Calculated properties

rev-vdW-DF2 run on sodium dysprosium sulfide (NaDyS2) (R-3m, No. 166) (remark: 4f moments left out) finished: magnetic moment = 0.0 μB/atom
DFT-PBE run on platinum germanide (PtGe2) (Pa-3, No. 205) finished: magnetic moment = 0.0 μB/atom
DFT-r2SCAN run on HeK4ZnAs2 (R-3m) finished: magnetic moment = 0.0 μB/atom
DFT-r2SCAN run on tetragonal Ru2Si3 finished: magnetic moment = 0.0 μB/atom
DFT-r2SCAN run on potassium nickel oxide (K3Ni2O4) (Cmcm, No. 63) finished: magnetic moment = 0.1 μB/atom
DFT-PBEsol run on molybdenum technetium nitride (MoTc4N3) (P-6m2, No. 187) finished: magnetic moment = 0.0 μB/atom
DFT-PBE run on niobium nickel antimonide (NbNi4Sb) (F-43m, No. 216) finished: magnetic moment = 0.0 μB/atom
DFT-HSE06 run on Ba(N3)Cl (P21/m) finished: magnetic moment = 0.0 μB/atom
r2SCANh run on CaMn2Sb2 (P42mc) finished: magnetic moment = 0.0 μB/atom
r2SCAN+rVV10 run on Mg2GeTeBr4 (P3m1, No. 156) finished: magnetic moment = 0.0 μB/atom
DFT-PBE run on SrPt2Cd (Cmcm) finished: magnetic moment = 0.0 μB/atom
DFT-r2SCAN run on sodium lithium manganese hydride (NaLi3MnH6) (R-3m, No. 166) (remark: the magnetic order is undecided) finished: magnetic moment = 0.1 μB/atom
r2SCAN+rVV10 run on rubidium manganese gold arsenide (Rb2Mn4AuAs3) (P4/mmm, No. 123) finished: magnetic moment = 0.0 μB/atom
r2SCAN+rVV10 run on pyrite-type MgO2 finished: magnetic moment = 0.0 μB/atom
r2SCAN+rVV10 run on CuTe2Br (P2_1/c, No. 14) finished: magnetic moment = 0.0 μB/atom
DFT-r2SCAN run on Mn-Rh-Au compound Mn2RhAu2 (I4/mmm, No. 139) finished: magnetic moment = 0.0 μB/atom
DFT-r2SCAN run on cesium magnesium scandium fluoride (CsMgScF6) (F-43m, No. 216) finished: magnetic moment = 0.0 μB/atom
r2SCAN+U run on MnAuF5 (P4/mmm) finished: magnetic moment = 0.0 μB/atom
DFT-HSE06 run on silver indium tin sulfide (AgInSn2S6) (C2/m, No. 12) finished: magnetic moment = 0.0 μB/atom
DFT-r2SCAN run on Na3NiH5 (I4mm) finished: magnetic moment = 0.0 μB/atom
DFT-PBE run on Hf-Ta-Os compound HfTaOs2 (Fm-3m, No. 225) finished: magnetic moment = 0.0 μB/atom
DFT-r2SCAN run on barium indium telluride (BaIn2Te4) (I422, No. 97) finished: magnetic moment = 0.0 μB/atom
r2SCAN+D4 run on SiHCl3 (Pnma, No. 62) finished: magnetic moment = 0.0 μB/atom
DFT-r2SCAN run on Cs2P2S6 (Immm) finished: magnetic moment = 0.0 μB/atom
DFT-r2SCAN run on KVO(SO4)2 (P2_12_12_1, No. 19) finished: magnetic moment = 0.0 μB/atom
DFT-r2SCAN run on rubidium gold zinc arsenide (Rb2Au2ZnAs2) (C2/m, No. 12) finished: magnetic moment = 0.0 μB/atom
DFT-PBEsol run on KPd3O6 (Cmcm) (remark: the magnetic order is undecided) finished: magnetic moment = 0.0 μB/atom
DFT-r2SCAN run on EuYbBe2Si2 (P-3m1) finished: magnetic moment = 1.2 μB/atom
r2SCAN+rVV10 run on UOF2 (Cmcm) (remark: the magnetic order is undecided) finished: magnetic moment = 0.5 μB/atom
DFT-r2SCAN run on HfAuGa (F-43m) finished: magnetic moment = 0.0 μB/atom
DFT-r2SCAN run on barium yttrium gallium oxide (Ba2YGaO5) (Imma, No. 74) finished: magnetic moment = 0.0 μB/atom
r2SCAN+rVV10 run on cobalt chromium oxide (Co2CrO6) (P-31m, No. 162) (remark: the magnetic order is undecided) finished: magnetic moment = 0.0 μB/atom